crystal, symmetry, theory, computed E_gap [eV]
rhombohedral KNbO3, R3m, r2SCAN, 2.74